Calculated properties

fluorinated monoclinic HfO2(-111) surface (18.3 F/nm²), surface Hf atom (bonded to 4 F and 4 O, and to N of the adsorbate; 2.5 Å below the adsorbate-free surface's top heavy atom) beside intact adsorbed benzotriazole, coverage 0.76 per nm² | r²SCAN+rVV10 (remark: the surface is metastable, as it has a lower form; a bond of the surface opens) | shortest Hf–F bond length 2.04 Å | longest Hf–F bond length 2.25 Å | shortest Hf–O bond length 2.10 Å | longest Hf–O bond length 2.30 Å | surface–adsorbate Hf–N bond length 2.55 Å
β-Si3N4(0001) with 6.0 F and 6.0 NH per nm², Hf atom (bonded to 4 F, and to F of the surface) of intact adsorbed HfF4, coverage 0.67 per nm² | r²SCAN+rVV10 | shortest Hf–F bond length 1.88 Å | longest Hf–F bond length 1.91 Å | distance from adsorbate Hf to the bonded surface F atom 2.31 Å | height z (z = 0 at the top heavy atom of the adsorbate-free surface) 2.2 Å